Relaxed structures from a DFT study of interstitial O near the interface of SiO2 on Si(001) (model 2)

They can include metastable forms and reference structures, such as a clean host or a free molecule. Learned potentials proposed many of the starting structures, and made any amorphous part.

A periodic cell (H6O85Si167), relaxed in HSE06:
258
Lattice="12.1738 0 0 0 12.1738 0 0.0833 -0.0539 29.9199" pbc="T T T"
H 12.078 8.159 0.078
Si 9.038 6.948 0.263
Si 7.024 10.748 0.556
Si 4.081 5.249 0.706
O 7.823 7.932 0.706
Si 0.928 0.406 0.841
O 8.578 5.58 0.988
Si 10.041 3.009 1.116
O 3.864 6.798 1.102
Si 11.135 7.749 1.131
H 3.524 1.22 1.176
Si 12.171 4.099 1.25
O 2.038 11.428 1.178
Si 4.91 1.752 1.256
Si 10.906 11.638 1.284
O 2.975 9.099 1.916
Si 7.299 8.852 1.973
Si 6.147 0.045 2.235
Si 1.12 2.336 2.31
Si 8.723 4.582 2.273
Si 4.73 3.753 2.394
Si 3.53 7.654 2.447
Si 9.915 1.145 2.5
Si 12.036 6.066 2.497
Si 10.984 9.653 2.494
Si 2.506 10.563 2.48
Si 5.578 8.005 3.532
Si 6.727 4.264 3.561
Si 9.022 9.188 3.642
Si 4.352 11.49 3.631
Si 7.926 0.654 3.654
Si 2.946 2.997 3.692
Si 1.784 6.673 3.725
Si 0.629 10.217 3.849
Si 11.641 1.808 3.887
Si 10.263 5.451 3.852
Si 6.124 6.124 4.909
Si 3.671 1.157 4.983
Si 7.3 2.468 5.005
Si 4.932 9.713 5.037
Si 8.485 10.99 5.035
Si 2.385 4.83 5.059
Si 9.629 7.348 5.06
Si 0.04 12.102 5.139
Si 10.967 3.646 5.173
Si 1.214 8.424 5.186
Si 4.286 5.471 6.311
Si 1.889 0.555 6.421
Si 5.479 1.82 6.356
Si 9.106 3.022 6.431
Si 7.849 6.696 6.414
Si 11.493 7.879 6.441
Si 3.098 9.086 6.415
Si 6.699 10.353 6.418
Si 10.33 11.532 6.412
Si 0.614 4.261 6.492
Si 6.089 0.006 7.742
Si 4.879 3.652 7.715
Si 3.678 7.259 7.746
Si 9.734 1.185 7.764
Si 1.249 2.389 7.77
Si 8.496 4.861 7.762
Si 12.138 6.079 7.818
Si 7.275 8.521 7.774
Si 10.933 9.719 7.784
Si 2.477 10.913 7.776
Si 7.916 0.577 9.107
Si 11.584 1.767 9.111
Si 3.067 3.029 9.11
Si 6.686 4.237 9.12
Si 10.315 5.444 9.146
Si 1.832 6.7 9.115
Si 5.463 7.9 9.131
Si 9.106 9.108 9.124
Si 0.617 10.322 9.112
Si 4.287 11.563 9.117
Si 2.442 4.861 10.449
Si 3.668 1.197 10.483
Si 7.285 2.381 10.459
Si 10.944 3.585 10.453
Si 6.101 6.081 10.472
Si 9.721 7.295 10.476
Si 1.224 8.519 10.492
Si 4.868 9.744 10.474
Si 8.528 10.94 10.477
Si 12.195 12.125 10.5
Si 9.119 2.945 11.798
Si 0.601 4.233 11.774
Si 4.276 5.461 11.806
Si 7.914 6.709 11.845
Si 11.542 7.908 11.826
Si 3.045 9.167 11.842
Si 6.696 10.358 11.814
Si 1.861 0.557 11.858
Si 5.482 1.783 11.858
Si 10.363 11.497 11.854
Si 1.248 2.428 13.124
Si 8.508 4.801 13.082
Si 12.126 6.049 13.113
Si 3.696 7.32 13.115
Si 9.715 1.129 13.197
Si 4.897 3.64 13.175
Si 7.351 8.594 13.184
Si 6.039 12.111 13.235
Si 10.973 9.693 13.271
Si 2.435 10.927 13.31
Si 1.816 6.711 14.345
Si 11.602 1.784 14.438
Si 3.069 3.018 14.497
Si 6.745 4.246 14.512
Si 10.284 5.396 14.453
Si 5.526 7.953 14.476
Si 7.872 0.506 14.571
Si 9.133 9.158 14.659
Si 0.595 10.305 14.688
Si 4.276 11.471 14.707
Si 2.55 4.973 15.682
Si 7.387 2.416 15.837
Si 10.989 3.58 15.789
Si 6.372 6.2 15.767
Si 9.408 7.11 15.815
Si 12.12 0.067 15.939
Si 3.661 1.234 15.924
Si 1.183 8.337 15.91
Si 4.877 9.559 16.087
Si 8.494 10.974 16.118
O 7.881 6.652 16.387
Si 0.615 4.519 16.959
Si 4.253 6.051 16.974
Si 11.492 7.329 17.046
Si 10.104 0.247 17.214
Si 5.538 1.959 17.172
Si 9.34 2.578 17.163
Si 3.223 8.22 17.249
Si 1.828 0.586 17.257
O 12.097 5.898 17.544
Si 6.767 9.969 17.506
H 2.222 11.505 17.945
O 5.249 3.319 18.003
O 5.968 0.849 18.264
O 1.46 1.716 18.394
O 11.363 8.194 18.406
O 9.091 3.342 18.617
Si 1.428 3.304 18.738
Si 4.33 4.467 18.668
O 3 8.486 18.859
Si 6.037 11.598 19.005
O 2.917 3.818 19.101
O 9.88 10.171 19.209
O 8.889 7.822 19.317
Si 7.357 8.427 19.305
Si 10.494 11.656 19.385
O 6.296 7.202 19.493
Si 10.277 8.645 19.487
O 4.575 11.283 19.628
O 12.063 11.659 19.826
O 0.517 3.558 20.037
O 5.053 4.953 20.026
Si 8.895 3.213 20.224
O 7.091 11.71 20.23
O 7.882 1.997 20.528
Si 2.95 8.276 20.465
H 7.224 9.258 20.52
O 9.663 0.115 20.622
Si 5.452 6.392 20.627
O 2.36 -0.028 20.726
O 10.322 2.877 20.886
O 4.095 7.225 20.948
O 1.463 7.823 20.909
O 11.013 8.59 20.906
Si 8.133 0.478 21.013
O 8.268 4.511 20.969
Si 3.666 11.212 20.956
Si 0.785 -0.015 21.092
O 3.229 9.682 21.194
Si 11.88 2.907 21.259
O 0.291 1.441 21.56
Si 12.226 7.881 21.7
O 6.367 6.043 21.925
O 11.716 6.362 21.882
O 4.53 11.672 22.232
Si 7.37 4.814 22.299
O 0.621 11.136 22.307
H 7.958 0.321 22.458
O 12.059 3.812 22.568
O 6.586 3.462 22.744
Si 11.955 5.326 23.084
O 0.17 8.704 23.096
Si 12.236 10.266 23.523
O 8.281 5.229 23.576
O 5.027 1.552 23.704
Si 4.62 -0.003 23.759
O 1.153 5.787 23.769
O 10.71 10.742 23.792
Si 6.131 2.655 24.072
O 10.796 5.468 24.183
O 3.176 11.948 24.451
O 5.726 11.373 24.608
Si 9.412 4.839 24.673
O 7.369 1.902 24.808
O 9.586 3.228 24.776
O 0.982 10.528 24.836
O 8.218 10.651 24.799
O 3.249 5.237 25.037
O 5.64 6.335 24.988
O 6.353 8.865 24.993
Si 9.738 11.115 25.028
O 5.464 3.722 25.074
O 9.679 0.562 25.206
Si 1.669 5.411 25.235
Si 8.863 1.945 25.442
Si 6.738 10.388 25.364
Si 4.755 5.087 25.512
Si 2.386 11.007 25.49
O 0.993 3.991 25.659
Si 6.032 7.596 25.919
O 3.29 9.73 25.897
O 9.113 5.475 26.126
O 1.293 6.629 26.236
O 10.324 10.218 26.236
O 2.9 2.449 26.616
Si 1.372 2.918 26.816
O 7.317 7.25 26.833
O 0.436 1.572 26.864
O 4.797 7.899 26.91
O 2.127 11.774 26.884
O 8.777 2.216 27.03
O 6.661 10.557 26.991
O 4.736 5.14 27.126
H 3.617 2.642 27.226
Si 3.705 9.009 27.292
Si 8.227 6.027 27.351
O 12.005 8.512 27.514
Si 1.08 7.445 27.616
Si 11.123 9.889 27.587
Si 0.895 0.238 27.697
O 7.283 4.797 27.836
O 12.007 11.213 27.887
O 2.403 8.324 27.955
O 5.391 2.907 28.123
O 1.129 3.704 28.189
Si 5.744 4.494 28.19
O 5.476 0.284 28.299
O 4.421 10.039 28.327
Si 5.825 10.864 28.371
O 9.283 0.163 28.534
Si 8.864 1.724 28.55
O 9.126 6.583 28.58
O 0.905 6.295 28.761
O 9.995 9.798 28.769
Si 5.842 1.662 29.069
O 1.274 0.734 29.194
O 7.436 1.813 29.292
Si 1.282 4.805 29.335
O 9.844 2.659 29.428
O 5.447 5.12 29.636
Si 9.389 11.096 29.605
O 2.841 4.737 29.815

A periodic cell (H6O85Si167, charge +1, net moment 1 μB), relaxed in HSE06:
258
Lattice="12.1738 0 0 0 12.1738 0 0.0833 -0.0539 29.9199" pbc="T T T"
H 12.09 8.155 0.087
Si 9.039 6.94 0.26
Si 7.018 10.743 0.549
Si 4.083 5.247 0.705
O 7.829 7.927 0.713
Si 0.926 0.398 0.84
O 8.578 5.575 0.992
Si 10.04 3 1.114
O 3.876 6.796 1.113
Si 11.137 7.742 1.128
H 3.52 1.217 1.183
Si 12.171 4.09 1.244
O 2.033 11.421 1.19
Si 4.908 1.746 1.251
Si 10.902 11.631 1.285
O 2.97 9.091 1.934
Si 7.298 8.852 1.967
Si 6.146 0.039 2.23
Si 1.119 2.329 2.309
Si 8.723 4.575 2.272
Si 4.731 3.747 2.392
Si 9.911 1.136 2.502
Si 12.036 6.056 2.493
Si 3.533 7.647 2.453
Si 10.979 9.644 2.493
Si 2.503 10.557 2.488
Si 5.584 8 3.543
Si 6.726 4.256 3.561
Si 9.017 9.183 3.649
Si 4.355 11.487 3.635
Si 7.923 0.647 3.655
Si 2.947 2.989 3.688
Si 1.779 6.659 3.73
Si 11.639 1.804 3.886
Si 10.264 5.443 3.853
Si 0.619 10.211 3.857
Si 6.127 6.116 4.911
Si 3.671 1.151 4.985
Si 7.298 2.461 5.006
Si 4.931 9.707 5.04
Si 8.481 10.985 5.04
Si 2.39 4.819 5.061
Si 9.629 7.34 5.059
Si 0.035 12.096 5.144
Si 10.97 3.64 5.175
Si 1.216 8.414 5.186
Si 4.285 5.465 6.313
Si 1.889 0.553 6.422
Si 5.479 1.817 6.358
Si 9.104 3.019 6.43
Si 7.847 6.692 6.42
Si 11.487 7.874 6.446
Si 3.095 9.082 6.421
Si 6.698 10.352 6.427
Si 10.327 11.529 6.42
Si 0.614 4.257 6.494
Si 6.084 0.003 7.749
Si 4.88 3.647 7.717
Si 3.678 7.251 7.749
Si 9.731 1.184 7.768
Si 1.252 2.385 7.773
Si 8.5 4.858 7.763
Si 12.144 6.075 7.818
Si 7.273 8.517 7.778
Si 10.932 9.713 7.788
Si 2.472 10.906 7.779
Si 7.914 0.577 9.111
Si 11.584 1.767 9.11
Si 3.067 3.029 9.11
Si 6.683 4.237 9.12
Si 10.312 5.444 9.146
Si 1.829 6.701 9.119
Si 5.456 7.899 9.136
Si 9.102 9.107 9.13
Si 0.617 10.32 9.116
Si 4.282 11.564 9.122
Si 2.444 4.86 10.448
Si 3.664 1.196 10.485
Si 7.284 2.382 10.459
Si 10.948 3.586 10.451
Si 6.104 6.08 10.471
Si 9.725 7.293 10.477
Si 1.223 8.516 10.497
Si 4.863 9.74 10.48
Si 8.526 10.939 10.481
Si 12.193 12.124 10.499
Si 9.118 2.948 11.796
Si 0.6 4.237 11.773
Si 4.271 5.465 11.806
Si 7.908 6.713 11.845
Si 11.54 7.914 11.829
Si 3.039 9.172 11.85
Si 6.692 10.361 11.816
Si 1.858 0.56 11.858
Si 5.481 1.785 11.859
Si 10.366 11.499 11.854
Si 1.248 2.43 13.122
Si 8.512 4.804 13.079
Si 12.127 6.052 13.11
Si 3.7 7.32 13.119
Si 9.716 1.131 13.192
Si 4.898 3.645 13.17
Si 7.354 8.596 13.186
Si 6.038 12.114 13.235
Si 10.972 9.696 13.273
Si 2.432 10.933 13.314
Si 1.809 6.719 14.346
Si 11.602 1.789 14.438
Si 3.067 3.024 14.497
Si 6.741 4.251 14.51
Si 10.284 5.402 14.45
Si 5.523 7.964 14.479
Si 7.875 0.507 14.568
Si 9.134 9.167 14.661
Si 0.592 10.313 14.691
Si 4.276 11.479 14.709
Si 2.558 4.982 15.679
Si 7.393 2.419 15.826
Si 10.991 3.587 15.784
Si 6.376 6.207 15.765
Si 9.41 7.117 15.814
Si 12.117 0.074 15.94
Si 3.663 1.242 15.924
Si 1.184 8.347 15.911
Si 4.878 9.57 16.09
Si 8.494 10.979 16.122
O 7.884 6.655 16.379
Si 0.617 4.524 16.96
Si 4.254 6.06 16.972
Si 11.493 7.337 17.047
Si 10.104 0.254 17.221
Si 5.545 1.966 17.17
Si 9.339 2.587 17.161
Si 1.827 0.591 17.258
Si 3.224 8.229 17.251
O 12.1 5.905 17.534
Si 6.769 9.976 17.511
H 2.225 11.51 17.943
O 5.273 3.337 17.986
O 5.968 0.854 18.258
O 1.451 1.723 18.387
O 11.362 8.201 18.402
O 9.078 3.361 18.602
Si 1.437 3.308 18.741
Si 4.344 4.47 18.663
O 3.001 8.488 18.856
Si 6.035 11.606 19.009
O 2.935 3.805 19.079
O 9.879 10.176 19.204
O 8.892 7.826 19.312
Si 7.36 8.429 19.31
Si 10.493 11.658 19.395
O 6.297 7.207 19.492
Si 10.278 8.651 19.488
O 4.573 11.291 19.626
O 12.063 11.664 19.826
O 0.541 3.573 20.045
O 5.057 4.959 20.021
Si 8.897 3.222 20.215
O 7.092 11.717 20.229
O 7.888 2.002 20.511
Si 2.949 8.279 20.467
H 7.23 9.265 20.522
O 9.662 0.114 20.63
Si 5.455 6.396 20.63
O 2.359 -0.024 20.721
O 10.334 2.881 20.847
O 4.096 7.228 20.945
O 1.462 7.824 20.902
O 11.016 8.596 20.904
Si 8.132 0.488 21.014
O 8.274 4.514 20.97
Si 3.664 11.217 20.957
Si 0.785 -0.01 21.093
O 3.229 9.686 21.189
Si 11.884 2.915 21.253
O 0.294 1.449 21.552
Si 12.228 7.884 21.7
O 6.371 6.045 21.923
O 11.714 6.367 21.883
O 4.529 11.674 22.231
Si 7.374 4.814 22.3
O 0.62 11.144 22.309
H 7.949 0.341 22.459
O 12.039 3.815 22.565
O 6.587 3.461 22.739
Si 11.95 5.33 23.084
O 0.176 8.709 23.093
Si 12.237 10.269 23.524
O 8.283 5.227 23.578
O 5.028 1.552 23.702
Si 4.619 -0.002 23.76
O 1.154 5.779 23.765
O 10.71 10.74 23.793
Si 6.133 2.655 24.069
O 10.795 5.475 24.187
O 3.176 11.948 24.453
O 5.726 11.373 24.607
Si 9.414 4.839 24.674
O 7.373 1.902 24.803
O 9.591 3.228 24.78
O 0.98 10.53 24.838
O 8.218 10.651 24.799
O 3.248 5.231 25.035
O 5.64 6.335 24.985
O 6.352 8.864 24.992
Si 9.738 11.115 25.028
O 5.469 3.722 25.073
O 9.681 0.561 25.206
Si 1.668 5.405 25.232
Si 8.865 1.945 25.44
Si 6.738 10.386 25.36
Si 4.755 5.085 25.508
Si 2.386 11.006 25.49
O 0.992 3.986 25.66
Si 6.032 7.594 25.917
O 3.287 9.727 25.896
O 9.113 5.472 26.128
O 1.292 6.622 26.234
O 10.322 10.219 26.238
O 2.899 2.432 26.609
Si 1.374 2.91 26.812
O 7.314 7.249 26.834
O 0.434 1.568 26.87
O 4.796 7.896 26.908
O 2.126 11.768 26.887
O 8.774 2.211 27.031
O 6.659 10.555 26.989
O 4.736 5.138 27.124
H 3.621 2.643 27.207
Si 8.226 6.025 27.349
Si 3.701 9.002 27.288
O 12.003 8.507 27.515
Si 1.078 7.44 27.611
Si 11.123 9.884 27.585
Si 0.894 0.232 27.697
O 7.285 4.795 27.841
O 12.005 11.209 27.895
O 2.401 8.317 27.955
O 5.392 2.905 28.122
O 1.144 3.696 28.19
Si 5.744 4.493 28.186
O 5.469 0.28 28.3
O 4.417 10.032 28.328
Si 5.816 10.86 28.362
O 9.283 0.156 28.536
Si 8.86 1.718 28.547
O 9.125 6.581 28.581
O 0.899 6.292 28.76
O 9.995 9.79 28.771
Si 5.841 1.658 29.063
O 1.274 0.726 29.198
O 7.434 1.801 29.295
Si 1.282 4.803 29.328
O 9.84 2.65 29.431
O 5.445 5.115 29.636
Si 9.388 11.087 29.6
O 2.834 4.743 29.83

A periodic cell (H6O84Si167), relaxed in r2SCAN:
257
Lattice="12.1738 0 0 0 12.1738 0 0.0833 -0.0539 29.9199" pbc="T T T"
H 12.104 8.171 0.061
Si 9.058 6.947 0.221
Si 7.026 10.742 0.541
Si 4.099 5.237 0.66
O 7.836 7.926 0.671
Si 0.923 0.406 0.826
O 8.592 5.568 0.931
H 3.515 1.221 1.107
Si 10.056 3.005 1.096
O 3.838 6.784 1.058
Si 11.151 7.751 1.102
O 2.029 11.415 1.145
Si 4.9 1.749 1.215
Si 0.02 4.095 1.219
Si 10.9 11.638 1.264
Si 7.3 8.837 1.946
O 2.965 9.088 1.887
Si 6.133 0.043 2.212
Si 8.721 4.582 2.234
Si 1.119 2.329 2.306
Si 4.723 3.747 2.366
Si 3.521 7.637 2.415
Si 9.905 1.143 2.484
Si 12.04 6.06 2.47
Si 10.977 9.65 2.473
Si 2.496 10.554 2.456
Si 6.723 4.259 3.536
Si 5.568 7.989 3.508
Si 7.912 0.65 3.639
Si 9.014 9.178 3.627
Si 4.338 11.484 3.616
Si 2.945 2.995 3.682
Si 1.78 6.665 3.711
Si 10.257 5.447 3.825
Si 0.62 10.213 3.835
Si 11.629 1.802 3.88
Si 6.11 6.112 4.898
Si 3.658 1.149 4.979
Si 7.286 2.463 4.995
Si 9.619 7.337 5.05
Si 4.917 9.7 5.021
Si 8.47 10.981 5.025
Si 2.373 4.824 5.055
Si 0.027 12.095 5.136
Si 10.949 3.642 5.163
Si 1.203 8.418 5.174
Si 4.272 5.463 6.312
Si 1.874 0.549 6.424
Si 5.465 1.811 6.358
Si 9.088 3.018 6.43
Si 7.835 6.688 6.409
Si 11.481 7.873 6.438
Si 3.082 9.079 6.412
Si 6.682 10.343 6.413
Si 10.313 11.526 6.412
Si 0.597 4.253 6.488
Si 6.068 -0.008 7.75
Si 4.858 3.642 7.723
Si 9.711 1.178 7.771
Si 1.226 2.382 7.777
Si 8.474 4.854 7.769
Si 12.118 6.07 7.819
Si 3.659 7.251 7.751
Si 7.257 8.512 7.777
Si 10.915 9.711 7.788
Si 2.457 10.904 7.783
Si 7.891 0.568 9.123
Si 11.559 1.761 9.125
Si 3.042 3.02 9.122
Si 6.663 4.23 9.133
Si 1.809 6.69 9.121
Si 5.442 7.89 9.142
Si 9.087 9.1 9.134
Si 0.595 10.315 9.126
Si 4.264 11.548 9.135
Si 10.295 5.438 9.156
Si 3.639 1.185 10.501
Si 7.256 2.374 10.482
Si 10.918 3.579 10.473
Si 2.413 4.854 10.465
Si 6.073 6.072 10.493
Si 9.7 7.288 10.494
Si 1.199 8.506 10.506
Si 4.837 9.724 10.501
Si 8.501 10.928 10.497
Si 12.164 12.118 10.522
Si 9.09 2.944 11.824
Si 0.575 4.226 11.801
Si 4.242 5.454 11.831
Si 6.668 10.34 11.84
Si 1.832 0.546 11.884
Si 5.447 1.776 11.885
Si 7.89 6.702 11.865
Si 11.521 7.902 11.851
Si 3.011 9.138 11.878
Si 10.33 11.494 11.886
Si 8.479 4.8 13.116
Si 12.1 6.044 13.147
Si 9.676 1.131 13.235
Si 1.219 2.419 13.156
Si 4.849 3.635 13.206
Si 3.654 7.291 13.173
Si 7.321 8.577 13.221
Si 10.947 9.686 13.303
Si 2.397 10.907 13.338
Si 6.006 12.097 13.256
Si 1.775 6.672 14.424
Si 11.572 1.785 14.474
Si 6.698 4.253 14.534
Si 10.255 5.406 14.49
Si 5.495 7.933 14.524
Si 7.819 0.509 14.61
Si 3.03 3.007 14.55
Si 9.108 9.151 14.694
Si 0.559 10.302 14.738
Si 4.242 11.445 14.727
Si 10.948 3.583 15.823
Si 2.477 4.923 15.794
Si 6.328 6.182 15.832
Si 3.618 1.193 15.946
Si 7.293 2.427 15.867
Si 9.372 7.108 15.871
Si 12.083 0.079 15.994
Si 1.149 8.33 15.968
Si 4.859 9.552 16.125
Si 8.481 10.978 16.148
O 7.844 6.638 16.444
Si 0.527 4.48 17.106
Si 4.198 6.018 17.06
Si 11.452 7.328 17.116
Si 5.45 1.939 17.224
Si 9.258 2.61 17.15
Si 10.06 0.285 17.265
Si 1.798 0.588 17.311
Si 3.207 8.216 17.294
Si 6.774 9.956 17.531
O 12.036 5.895 17.643
H 2.188 11.497 17.986
O 4.969 3.211 18.108
O 5.998 0.853 18.294
O 1.48 1.723 18.463
O 11.335 8.198 18.477
O 8.954 3.447 18.555
Si 4.179 4.447 18.783
O 3.028 8.527 18.902
Si 1.275 3.273 18.969
Si 6.105 11.599 19.033
O 9.844 10.209 19.208
O 2.729 3.945 19.333
Si 7.321 8.412 19.343
O 8.872 7.855 19.435
Si 10.514 11.671 19.42
O 6.296 7.144 19.483
Si 10.256 8.698 19.546
O 4.656 11.241 19.665
O 12.101 11.607 19.811
O 5.034 4.901 20.081
Si 8.988 3.276 20.169
O 7.184 11.754 20.238
Si 2.979 8.282 20.504
O 8.046 2.03 20.565
O 10.532 2.999 20.552
Si 5.459 6.353 20.641
H 7.097 9.233 20.556
O 9.759 0.106 20.724
O 2.416 12.109 20.686
Si 12.114 2.964 20.916
O 1.475 7.859 20.922
Si 0.839 -0.012 21.048
O 8.394 4.532 21.012
O 4.106 7.199 20.967
O 11.034 8.734 20.95
Si 3.722 11.192 20.975
Si 8.221 0.505 21.057
O 3.288 9.668 21.261
O 0.378 1.484 21.42
Si 0.065 7.971 21.713
O 6.41 6.022 21.919
O 11.68 6.468 21.864
O 0.133 3.938 22.192
O 4.57 11.686 22.248
Si 7.433 4.812 22.306
O 0.664 11.217 22.33
H 7.982 0.361 22.494
O 6.66 3.444 22.733
Si 12.03 5.33 22.941
O 0.228 8.767 23.119
Si 0.096 10.331 23.534
O 8.305 5.248 23.605
O 5.026 1.587 23.689
O 1.187 5.806 23.704
Si 4.637 0.028 23.77
O 10.732 10.783 23.781
O 10.873 5.282 24.05
Si 6.159 2.66 24.063
O 3.19 11.98 24.458
Si 9.472 4.795 24.64
O 5.745 11.421 24.636
O 7.36 1.863 24.818
O 9.581 3.18 24.751
O 8.233 10.646 24.765
O 5.637 6.357 24.941
O 6.347 8.89 24.943
O 0.99 10.586 24.868
O 3.262 5.229 25.007
Si 9.751 11.107 25.024
O 5.509 3.747 25.054
Si 1.677 5.406 25.177
O 9.686 0.545 25.252
Si 6.755 10.4 25.347
Si 8.854 1.922 25.452
Si 4.771 5.102 25.484
Si 2.418 11.028 25.503
O 1.006 3.972 25.582
Si 6.067 7.608 25.869
O 3.323 9.734 25.868
O 9.238 5.466 26.097
O 1.292 6.61 26.197
O 10.332 10.179 26.213
O 2.932 2.474 26.581
O 7.393 7.249 26.721
O 0.471 1.558 26.811
Si 1.389 2.919 26.761
O 4.863 7.915 26.903
O 2.182 11.771 26.917
O 8.762 2.235 27.032
O 6.699 10.536 26.98
O 4.759 5.16 27.102
H 3.635 2.673 27.208
Si 8.293 6.032 27.283
Si 3.742 9.009 27.264
O 12.033 8.504 27.492
Si 1.107 7.433 27.583
Si 11.144 9.877 27.565
Si 0.914 0.24 27.68
O 7.323 4.818 27.77
O 12.021 11.213 27.849
O 2.441 8.304 27.911
O 5.448 2.92 28.081
O 1.113 3.713 28.127
Si 5.786 4.513 28.152
O 5.525 0.295 28.256
O 4.433 10.056 28.303
Si 5.849 10.866 28.35
O 9.281 0.149 28.496
Si 8.876 1.718 28.543
O 9.157 6.602 28.533
O 0.938 6.292 28.74
O 10.013 9.787 28.751
Si 5.87 1.673 29.043
O 1.26 0.757 29.18
O 7.462 1.82 29.315
Si 1.308 4.79 29.293
O 9.884 2.643 29.404
O 5.488 5.13 29.608
Si 9.394 11.087 29.58
O 2.882 4.699 29.735
